Simulation summary

- Ge2SrTe3 [P-3m1]: PET-OMAD-S (machine-learned potential) C44 44.57 GPa, ν_H 0.242, longitudinal wave velocity of the polycrystalline aggregate 3.705 km s⁻¹, polycrystalline transverse sound velocity 2.160 km s⁻¹, Debye temperature from elastic constants 231.3 K
- Mg2RuGa [P63/mmc]: MACE-MPA-0 (machine-learned potential) C44 40.78 GPa, ν_H 0.277, longitudinal wave velocity of the polycrystalline aggregate 5.029 km s⁻¹, polycrystalline transverse sound velocity 2.792 km s⁻¹, Debye temperature from elastic constants 352.7 K
- O4PtTe [I-4]: DFT-PBEsol C44 15.41 GPa, ν_H 0.312, longitudinal wave velocity of the polycrystalline aggregate 2.834 km s⁻¹, polycrystalline transverse sound velocity 1.482 km s⁻¹, Debye temperature from elastic constants 199.9 K
- YAuSi [P-62m]: PET-OMat-S (machine-learned potential) C44 54.51 GPa, ν_H 0.311, longitudinal wave velocity of the polycrystalline aggregate 4.178 km s⁻¹, polycrystalline transverse sound velocity 2.187 km s⁻¹, Debye temperature from elastic constants 269.1 K
- cadmium lead arsenide CdPbAs2 [P-4m2]: PET-OMAD-S (machine-learned potential) C44 24.35 GPa, ν_H 0.334, longitudinal wave velocity of the polycrystalline aggregate 3.257 km s⁻¹, polycrystalline transverse sound velocity 1.625 km s⁻¹, Debye temperature from elastic constants 175.8 K
- PbGeSi8 [R3m]: PET-MAD-S 1.6 (machine-learned potential) C44 39.56 GPa, ν_H 0.249, longitudinal wave velocity of the polycrystalline aggregate 5.931 km s⁻¹, polycrystalline transverse sound velocity 3.429 km s⁻¹, Debye temperature from elastic constants 403.4 K
- barium tungsten oxide Ba2WO4 [I4/mmm]: SevenNet-l3i5 (machine-learned potential) (remark: doubtful: it relaxed to a cell whose proportions differ from the given one's by over 8%) C44 33.71 GPa, ν_H 0.314, longitudinal wave velocity of the polycrystalline aggregate 4.273 km s⁻¹, polycrystalline transverse sound velocity 2.225 km s⁻¹, Debye temperature from elastic constants 286.7 K
- BeMg3Se2Te2 [R3m]: PET-OMat-S+D3(BJ) (machine-learned potential) C44 14.60 GPa, ν_H 0.331, longitudinal wave velocity of the polycrystalline aggregate 4.276 km s⁻¹, polycrystalline transverse sound velocity 2.147 km s⁻¹, Debye temperature from elastic constants 240.5 K
- Mg-Au-Sn compound Mg4AuSn [I422]: PET-OMat-S (machine-learned potential) C44 7.86 GPa, ν_H 0.398, longitudinal wave velocity of the polycrystalline aggregate 3.533 km s⁻¹, polycrystalline transverse sound velocity 1.455 km s⁻¹, Debye temperature from elastic constants 173.8 K
- LuInB2O6 [R-3]: PET-OMAD-S (machine-learned potential) C44 53.52 GPa, ν_H 0.320, longitudinal wave velocity of the polycrystalline aggregate 5.854 km s⁻¹, polycrystalline transverse sound velocity 3.015 km s⁻¹, Debye temperature from elastic constants 451.6 K
- magnesium gallium selenide [P-42m]: PET-OMAD-S+D3(BJ) (machine-learned potential) C44 27.57 GPa, ν_H 0.283, longitudinal wave velocity of the polycrystalline aggregate 3.948 km s⁻¹, polycrystalline transverse sound velocity 2.172 km s⁻¹, Debye temperature from elastic constants 250.8 K
- Ba4AsBiO [I4mm]: PET-OMAD-S (machine-learned potential) C44 14.51 GPa, ν_H 0.295, longitudinal wave velocity of the polycrystalline aggregate 3.020 km s⁻¹, polycrystalline transverse sound velocity 1.629 km s⁻¹, Debye temperature from elastic constants 166.0 K
- CaPtFeSi2 [I-4m2]: PET-OMat-S (machine-learned potential) C44 74.91 GPa, ν_H 0.253, longitudinal wave velocity of the polycrystalline aggregate 5.617 km s⁻¹, polycrystalline transverse sound velocity 3.228 km s⁻¹, Debye temperature from elastic constants 420.7 K
- La-Sc-In compound LaScIn4 [P6/mmm]: SevenNet-0 (machine-learned potential) C44 12.31 GPa, ν_H 0.417, longitudinal wave velocity of the polycrystalline aggregate 2.967 km s⁻¹, polycrystalline transverse sound velocity 1.117 km s⁻¹, Debye temperature from elastic constants 128.0 K
- AsBSi2 [I-42d]: SOGGA C44 101.0 GPa, ν_H 0.212, empirically predicted hardness H_V 12.33 GPa, longitudinal wave velocity of the polycrystalline aggregate 7.794 km s⁻¹, polycrystalline transverse sound velocity 4.711 km s⁻¹, Debye temperature from elastic constants 615.2 K
- YRuGa [P-6m2]: PET-OMAD-S (machine-learned potential) C44 43.82 GPa, ν_H 0.350, longitudinal wave velocity of the polycrystalline aggregate 4.527 km s⁻¹, polycrystalline transverse sound velocity 2.172 km s⁻¹, Debye temperature from elastic constants 272.7 K
- Al-Zr-Zn compound AlZrZn2 [P4/mmm]: PET-MAD-S 1.6 (machine-learned potential) (remark: doubtful: it relaxed to a cell whose proportions differ from the given one's by over 8%) C44 89.38 GPa, ν_H 0.343, longitudinal wave velocity of the polycrystalline aggregate 4.848 km s⁻¹, polycrystalline transverse sound velocity 2.371 km s⁻¹, Debye temperature from elastic constants 311.0 K
- Al5As2Sb3 [R-3m]: MACE-MPA-0 (machine-learned potential) C44 43.01 GPa, ν_H 0.296, longitudinal wave velocity of the polycrystalline aggregate 4.429 km s⁻¹, polycrystalline transverse sound velocity 2.386 km s⁻¹, Debye temperature from elastic constants 285.4 K
- YIn3GaN5 [R3m]: PET-OMat-S (machine-learned potential) C44 29.19 GPa, ν_H 0.331, longitudinal wave velocity of the polycrystalline aggregate 5.455 km s⁻¹, polycrystalline transverse sound velocity 2.742 km s⁻¹, Debye temperature from elastic constants 365.6 K
- Fe2GeSi [P4/mmm]: PET-OMat-S (machine-learned potential) C44 74.81 GPa, ν_H 0.311, longitudinal wave velocity of the polycrystalline aggregate 6.510 km s⁻¹, polycrystalline transverse sound velocity 3.407 km s⁻¹, Debye temperature from elastic constants 506.6 K
- In2Ga3Sb5 [I-4m2]: DFT-PBEsol C44 32.10 GPa, ν_H 0.274, empirically predicted hardness H_V 3.809 GPa, longitudinal wave velocity of the polycrystalline aggregate 3.793 km s⁻¹, polycrystalline transverse sound velocity 2.117 km s⁻¹, Debye temperature from elastic constants 223.6 K
- titanium chromium carbide Ti4CrC4 [I4/m]: PET-OMat-S (machine-learned potential) C44 98.77 GPa, ν_H 0.245, longitudinal wave velocity of the polycrystalline aggregate 8.642 km s⁻¹, polycrystalline transverse sound velocity 5.019 km s⁻¹, Debye temperature from elastic constants 747.6 K
- InSbTe2 [R-3m]: DFT-r2SCAN C44 39.23 GPa, ν_H 0.232, longitudinal wave velocity of the polycrystalline aggregate 3.242 km s⁻¹, polycrystalline transverse sound velocity 1.915 km s⁻¹, Debye temperature from elastic constants 198.8 K
- Ba-Mg-Cu compound BaMg2Cu2 [I4/mmm]: MACE-MPA-0 (machine-learned potential) C44 22.66 GPa, ν_H 0.288, longitudinal wave velocity of the polycrystalline aggregate 3.664 km s⁻¹, polycrystalline transverse sound velocity 2.000 km s⁻¹, Debye temperature from elastic constants 230.3 K
- Zr-Cr-Au compound Zr2CrAu [Fm-3m]: HSE12s (remark: doubtful: a missing or small moment may come from starting with too little spin, or none) C44 41.64 GPa
- S2SeTeZn4 [I-42m]: PET-MAD-S 1.6 (machine-learned potential) C44 40.84 GPa, ν_H 0.292, longitudinal wave velocity of the polycrystalline aggregate 4.569 km s⁻¹, polycrystalline transverse sound velocity 2.475 km s⁻¹, Debye temperature from elastic constants 291.4 K
- GeSSeSn [R-3m]: PET-MAD-S 1.6 (machine-learned potential) C44 48.43 GPa, ν_H 0.259, longitudinal wave velocity of the polycrystalline aggregate 4.305 km s⁻¹, polycrystalline transverse sound velocity 2.455 km s⁻¹, Debye temperature from elastic constants 283.4 K
- barium calcium copper phosphide BaCaCu2P2 [P-3m1]: PET-OMat-S (machine-learned potential) C44 38.17 GPa, ν_H 0.222, longitudinal wave velocity of the polycrystalline aggregate 5.053 km s⁻¹, polycrystalline transverse sound velocity 3.022 km s⁻¹, Debye temperature from elastic constants 361.0 K
- hafnium nickel germanide HfNiGe [P6_3mc]: PET-OMat-S (machine-learned potential) C44 99.89 GPa, ν_H 0.250, longitudinal wave velocity of the polycrystalline aggregate 4.818 km s⁻¹, polycrystalline transverse sound velocity 2.783 km s⁻¹, Debye temperature from elastic constants 367.0 K
- rubidium sodium zinc selenide RbNaZnSe2 [I-4m2]: PET-OMat-S (machine-learned potential) C44 4.84 GPa, ν_H 0.304, longitudinal wave velocity of the polycrystalline aggregate 2.909 km s⁻¹, polycrystalline transverse sound velocity 1.543 km s⁻¹, Debye temperature from elastic constants 168.7 K
- Mg3BN3 [P4/mmm]: PET-OMat-S (machine-learned potential) C44 33.75 GPa, ν_H 0.291, longitudinal wave velocity of the polycrystalline aggregate 8.173 km s⁻¹, polycrystalline transverse sound velocity 4.434 km s⁻¹, Debye temperature from elastic constants 664.1 K
- Cd3Hg3Se5Te [P3m1]: DFT-PBEsol C44 12.54 GPa, ν_H 0.368, longitudinal wave velocity of the polycrystalline aggregate 3.161 km s⁻¹, polycrystalline transverse sound velocity 1.445 km s⁻¹, Debye temperature from elastic constants 157.1 K